DFT results

We ran HSE on a substitutional iodine impurity at the sulfur site (5-fold site) in SrCuInS3 (Cmcm) (1 in every 18 substituted) and found that its calculated largest Eg near the Fermi energy is 1.320 eV and its calculated E_LUMO − E_HOMO is 0.000 eV.